First-principles data

CoPdNi (space group P3m1)
functional: DFT (PBEsol)
V/N: 12 Å^3/atom

ordered Hf0.5Zr0.5Se2 (space group C2/m)
functional: PBE+D3(BJ)
V/N: 24 Å^3/atom